Calculated properties

| Formula | Case | Functional | Remark | Result |
|---|---|---|---|---|
| polar o-phase (Pca21) ZrO2 (111) film with 5 layers of metal ions and vacuum on both sides | top and bottom surfaces each with 4 adsorbed H2O per 46 Å² cell, polar direction c | r²SCAN+rVV10 | not checked against measurements | mean bond length of OH bound to 2 cations (at the polarization's positive face) 2.22 Å; mean Bader charge of OH bound to 2 cations (at the polarization's positive face) -0.71 e; mean bond length of OH bound to 3 cations (at the polarization's positive face) 2.31 Å; mean Bader charge of OH bound to 3 cations (at the polarization's positive face) -0.71 e; mean bond length of H2O bound to 1 cation (at the polarization's positive face) 2.40 Å; mean Bader charge of H2O bound to 1 cation (at the polarization's positive face) -0.02 e |
| rhombohedral HfO2 (111) slab model (space group R3, No. 146, 5 cation layers, no substrate) | indexed on a 5.1 × 5.1 × 5.1 Å cell, with 1 × (OH⁻ added on the positive face and H⁺ added on the negative face) per 44 Å² cell, faces named by its polarization as cut | r²SCAN+rVV10 | not checked against measurements; the film left that phase as it relaxed, and what it became depends on the search | mean bond length of OH bound to 2 cations (at the polarization's negative face) 2.18 Å; mean Bader charge of OH bound to 2 cations (at the polarization's negative face) -0.70 e |
| polar o-phase (Pca21) Hf0.5Zr0.5O2 (111) film with 8 layers of metal ions and vacuum on both sides | polar along c, Hf and Zr ordered in alternate layers, positive face carrying 1 extra OH⁻ and negative face 1 extra H⁺ per 45 Å² | r²SCAN+rVV10 | not checked against measurements | mean bond length of OH bound to 2 cations (at the polarization's positive face) 2.26 Å; mean Bader charge of OH bound to 2 cations (at the polarization's positive face) -0.69 e |